Computed values

moissanite-6H (silicon carbide), started as P63mc (form 2)
functional: PET-OMAD-S (machine-learned potential)
energy relative to the R3m structure: -0.22 meV/atom